Calculated properties

Y2IrAgC in No. 123 by DFT-HSE06 → mean atomic volume 19.3 A^3/atom